* InAgMgSe3 (Cm): PBEsol (remark: without LO-TO splitting) highest Γ-point phonon frequency 290 cm^-1
* CoCuLaP2 (I-4m2): PBEsol (remark: without LO-TO splitting) highest Γ-point phonon frequency 337 cm^-1
* In3Pd2Mg2 (C2/m): PBEsol (remark: without LO-TO splitting) highest Γ-point phonon frequency 230 cm^-1
* Ni3MnMg2 (P63/mmc): PBEsol (remark: without LO-TO splitting) highest Γ-point phonon frequency 340 cm^-1
* Nb3TiC3 (R3m): PBEsol (remark: without LO-TO splitting) highest Γ-point phonon frequency 689 cm^-1
* Au5BiS4 (P-1): PBEsol (remark: without LO-TO splitting) highest Γ-point phonon frequency 360 cm^-1
* NiNb4As (P4/mcc): MACE-MPA-0 (machine-learned potential) (remark: without LO-TO splitting) highest Γ-point phonon frequency 231 cm^-1
* Cs5HBr4 (I4/mmm): PBEsol (remark: without LO-TO splitting) highest Γ-point phonon frequency 486 cm^-1
* CuAsO2 (P-1): r2SCAN+D3(BJ) (remark: without LO-TO splitting) highest Γ-point phonon frequency 759 cm^-1
* PdPt2Ge4 (R-3m): PET-MAD-S 1.6 (machine-learned potential) (remark: without LO-TO splitting) highest Γ-point phonon frequency 220 cm^-1
* ordered Hf0.8Zr0.2C (I4/m): MACE-MPA-0 (machine-learned potential) (remark: without LO-TO splitting) highest Γ-point phonon frequency 626 cm^-1
* AlGa2Mg3 (Ibam): PBEsol (remark: without LO-TO splitting) highest Γ-point phonon frequency 339 cm^-1
* In5Ag4 (C2/m): PBEsol (remark: without LO-TO splitting) highest Γ-point phonon frequency 171 cm^-1
* AuGeP2 (I-42d): PET-OMat-S (machine-learned potential) (remark: without LO-TO splitting) highest Γ-point phonon frequency 339 cm^-1
* Mo6Nb (R-3m): MACE-MPA-0 (machine-learned potential) (remark: without LO-TO splitting) highest Γ-point phonon frequency 245 cm^-1
* Al3BNP3 (Cm): PBEsol (remark: without LO-TO splitting) highest Γ-point phonon frequency 723 cm^-1